First-principles data

SrFe2B6 [Immm] | DFT-r2SCAN | closest B–B contact distance 1.76 Å | Fe–B nearest-neighbor distance 2.13 Å | Sr–B nearest-neighbor distance 2.85 Å
ScCr(BO3)2 [R-3] | r2SCAN+U | mh (∥ ab) 3.0 m0 | hole effective mass along the c axis 1.7 m0
BaFe2AsP [I4mm] | DFT-r2SCAN | elastic constant C11 127 GPa | elastic constant C12 24.0 GPa | elastic constant C13 41.6 GPa | elastic constant C33 93.4 GPa | elastic constant C44 39.9 GPa | elastic constant C66 48.0 GPa
V2AuSn [I4/mmm] | r2SCAN with spin–orbit coupling | V orbital moment for magnetization along the c axis -0.031 Bohr magnetons | orbital moment per V atom (M ∥ a) -0.031 Bohr magnetons